| formula | system | theory | remark | result |
|---|---|---|---|---|
| the reaction SiBrN(CH3)2* → N(CH3)2* + SiBr* on Si-terminated C54-TiSi2(111) | - | optB88-vdW//rev-vdW-DF2 | the same calculation in rev-vdW-DF2 missed its lab check | transition-state energy relative to the adsorbed reactant 0.59 eV |
| *TiH(CH3)Cl2 → *Ti(CH3)Cl2 + *H on Al3Ti(110) (Al-terminated) | - | rev-vdW-DF2 | this method missed its lab check | transition-state energy relative to the adsorbed reactant 0.82 eV |
| the reaction N2H4* → 2 NH2* on Ru(0001) precovered with 9.8 NH per nm² | 1.02 nm² cell | rev-vdW-DF2 | this method missed its lab check on clean surfaces' barriers; the layer rearranges into a higher form than its reference, and a lower one may exist; the barrier may be too high, as the path starts above the reactants' lowest state | transition-state energy relative to the adsorbed reactant 0.53 eV; reverse E_a relative to isolated adsorbed products 1.60 eV |
| the reaction AlH2(Me-amd)* → AlH2* + Me-amd* on Ir(111) | Me-amd: N,N'-dimethylacetamidinate | r2SCAN+rVV10//rev-vdW-DF2 | the same calculation in rev-vdW-DF2 missed its lab check; a bond is so stretched that an adsorbate may be little more than its pieces | transition-state energy relative to the adsorbed reactant 0.68 eV |
| surface reaction AlBr* ⟶ Al* + Br* on the Al/Sc-terminated Al3Sc(111) slab | - | rev-vdW-DF2 | this method missed its lab check | transition-state energy relative to the adsorbed reactant 0.13 eV; apparent activation barrier, referenced to the gas-phase reactant -1.90 eV |
| SiH2F2* → SiH2F* + F* step on the Si-terminated RhSi(011) slab (MnP prototype, axes b < a < c) | - | rev-vdW-DF2 | this method missed its lab check; further bonds break past the saddle | transition-state energy relative to the adsorbed reactant 0.35 eV; apparent activation barrier, referenced to the gas-phase reactant -0.19 eV |
| the reaction CCHCHC(O)CHC* → CCHCHCCHC* + O* on Rh(111) | - | RPBE//rev-vdW-DF2 | - | transition-state energy relative to the adsorbed reactant 0.82 eV |
| elementary step CH3CHCH* → CH2CHCH* + H* on the Si-terminated (011) surface of IrSi (axes b < a < c) | - | r2SCAN+rVV10//rev-vdW-DF2 | the same calculation in rev-vdW-DF2 missed its lab check | transition-state energy relative to the adsorbed reactant 1.05 eV |
| *RuO(OH) → *RuO2 + *H on RuAl(100) (Al-terminated) | - | rev-vdW-DF2 | this method missed its lab check | transition-state energy relative to the adsorbed reactant 1.00 eV |
| the reaction CH2CH* → CH2* + CH* on W(110) | - | rev-vdW-DF2 | this method missed its lab check | transition-state energy relative to the adsorbed reactant 0.86 eV |
| reaction TiI* → Ti* + I* on Si-terminated TiSi(210) (axes b < c < a) | - | rev-vdW-DF2 | this method missed its lab check; the top lies below the separated reactants or products | transition-state energy relative to the adsorbed reactant 0.96 eV |
| reaction MoH(Cp)* → Mo(Cp)* + H* on Si-terminated Mo3Si(110) | - | RPBE//rev-vdW-DF2 | - | transition-state energy relative to the adsorbed reactant 0.43 eV |